Simulation summary

- NaPuWO4(SO4) (I-4): r²SCAN cell volume per atom 12.8 Å³/atom